Simulation summary

AlN, Hf-B pair (Hf_Al–B_Al), charge 0, spin 1/2, about C1 symmetry, nucleus: Al with 4 N at 1.87 to 1.89 Å, 3.06 Å from the atom with the most spin | hybrid DFT (HSE06) | ²⁷Al quadrupolar coupling constant: 3.67 MHz | asymmetry parameter η: 0.79 | Voronoi spin population of the atom: 0.013 electrons | net s-electron spin within the atom's projector augmented-wave sphere: 0.004 electrons | d-projected spin magnetization within the atom's PAW sphere: 0.004 electrons